Mg4ScRh5 (P4/mmm) / SevenNet-0 (machine-learned potential) / energy of formation -0.61 eV per atom
HfRhPtIn (I-4m2) / HSE (remark: doubtful: it includes the strain energy of another functional's geometry) / energy of formation -1.00 eV per atom